Simulation summary

Calculations on Ta11CaN12 [R32] with DFT (r2SCAN) yield a shear modulus of elasticity of 229 GPa and an E-modulus of 555 GPa.
Calculations on Cd31Be8RhTe40 [P1] with r2SCAN+rVV10 yield a V/N of 31.5 Å^3/atom.